Computed values

At the optB88-vdW level, a neutral titanium-on-zirconium antisite defect in cubic ZrTi3N4 [No. 221] (periodic cell with 32 atoms) shows a DOS within ~0.4 eV of EF of 0.444 states/eV per atom.